SrPtAuSn2 (space group P4/nmm), (100) surface, 7.0 Å film by HSE06 (remark: doubtful) => electronic DOS in a window of about ±0.2 eV centered on the Fermi energy 0.404 states/eV per atom
Ca6AuSb2, (10-10) film, about 14 Å thick (on the ordered crystal's own axes) by rev-vdW-DF2 => work function φ 2.94 eV
karrooite (MgTi2O5) (space group Cmcm), Te substituting for Mg, 1 in 6 by PBEsol (remark: doubtful: the moment doesn't fit the electron count, so bands are partly filled on this k-mesh) => net spin magnetization integrated over the cell 1 Bohr magnetons, largest atomic spin magnetic moment 0.126 Bohr magnetons
CsRb4Br5 (space group Immm), (001) surface, 12.2 Å film by PBEsol => surface energy per unit area 0.21 J/m2
TiCuGeSi (space group P4/nmm), (101) surface, 10.0 Å film by r²SCAN => work function φ 5.07 eV
trigonal AgCuAl2 (space group P3m1), point defect In_Al (next to 3 Ag and 9 Al), 1 in 18 by HSE06 => electronic DOS in a window of about ±0.4 eV centered on the Fermi energy 0.249 states/eV per atom
monoclinic BiIn3S6 (space group P21/m) by revTPSS (remark: doubtful: it includes the strain energy of another functional's geometry) => formation energy -0.53 eV per atom
monoclinic ordered PbSe0.4Te0.6 (space group C2/m), point defect Na_Pb (next to 6 Se), 1 in 15 by HSE06 (remark: doubtful: it includes the strain energy of another functional's geometry) => substitutional energy -0.40 eV